Formula & System & Theory & Remark & Relative energy of the upright or heaped isomer with respect to the flat-lying isomer [eV] \\
\hline
6-atom copper nucleus on the clean IrO$_2$(110) surface & no reaction with the surface & RPBE & the same calculation in r2SCAN+rVV10 missed its lab check; the thin slab distorts & 0.27 \\
4-atom Mn cluster on α-cristobalite SiO$_2$(101) with 4.9 F per 100 Å² & no reaction with the surface & PBEsol & the same calculation in r2SCAN+rVV10 missed its lab check; rests on an intact structure that is metastable against reacting with the surface; the flat form isn't level & 0.70 \\
In_4 on unpassivated Si(100) p(2×2) (buckled-dimer reconstruction) & no reaction with the surface & rev-vdW-DF2 & the same calculation in r2SCAN+rVV10 missed its lab check; the flat form isn't level & 1.52 \\
In cluster with 4 atoms on Ag(111) & no reaction with the surface & RPBE & the same calculation in r2SCAN+rVV10 missed its lab check; a larger cell may hold a lower, longer shape & 0.45 \\
In_4 on Mo(110)-(2×1)-O (0.5 ML, threefold hollow sites) & no reaction with the surface & PBEsol & the same calculation in r2SCAN+rVV10 missed its lab check & 0.51 \\
2-atom Mn cluster on the β-Si$_3$N$_4$(10$\bar{1}$0) surface terminated by 4.5 NH$_2$ and 4.5 NH per nm² & no reaction with the surface & PBEsol & the same calculation in r2SCAN+rVV10 missed its lab check; may include a change of the surface itself & 0.30 \\
Re_3/TiO$_2$(110) (rutile, clean surface) & no reaction with the surface & r2SCAN+rVV10 & this method missed its lab check; depends on the slab's thickness; the flat form isn't level & -0.43 \\
6-atom W cluster on the bare m-WO$_3$(001) surface & no reaction with the surface & r2SCAN+rVV10 & this method missed its lab check; rests on an intact structure that is metastable against reacting with the surface; the flat form isn't level & -2.38 \\
Bi2 supported on 4H-SiC(0001) with one H bonded to every surface Si atom & no reaction with the surface & rev-vdW-DF2 & the same calculation in r2SCAN+rVV10 missed its lab check & 0.05 \\
4-atom W nanocluster on the clean surface of hexagonal La$_2$O$_3$, (0001) orientation & no reaction with the surface & HSE06+D3(BJ)//r2SCAN+rVV10 & the same calculation in r2SCAN+rVV10 missed its lab check & 0.84 \\
Fe cluster with 6 atoms on Co(0001) & no reaction with the surface & RPBE & the same calculation in r2SCAN+rVV10 missed its lab check & 0.23 \\
adsorbed Re_6 cluster on the clean (001) surface of C54-type TiSi$_2$ & no reaction with the surface & PBEsol & the same calculation in r2SCAN+rVV10 missed its lab check; rests on an intact structure that is metastable against reacting with the surface; the thin slab distorts; the surface is metastable, as it has a lower form & 0.09 \\
Mg_2 on TiN(111):NH, with NH in all sites of the next N layer & no reaction with the surface & RPBE & the same calculation in r2SCAN+rVV10 missed its lab check; an idealized termination & 0.58 \\
a 2-atom Re cluster on bare GaAs(110) & unreacted with the surface & r2SCAN+rVV10 & this method missed its lab check; may include a change of the surface itself; an atom lies within the surface; rests on an intact structure that is metastable against reacting with the surface; the flat form isn't level & 0.56 \\
a 4-atom Bi cluster on monolayer MoSe2 & unreacted with the surface & r2SCAN+rVV10 & this method missed its lab check; the flat form isn't level & -1.51 \\
a 4-atom Nb cluster on monolayer MoTe2 & unreacted with the surface & r2SCAN+rVV10 & this method missed its lab check & -0.50 \\